Simulation summary

formula	space group	case	theory	remark	isotropic hyperfine parameter a for zirconium-91 [MHz]
monoclinic O2Zr	#14	(Si_Zr–H_i) defect complex, charge 0, spin 1/2, about C1 symmetry, nucleus: Zr with 7 O at 2.04 to 2.27 Å, 3.37 Å from the atom with the most spin	PBEsol on HSE06 geometries	this charge is never the stable one; the isotropic part is numerically unsure by about 3 MHz; the isotropic part lacks core polarization	-6.91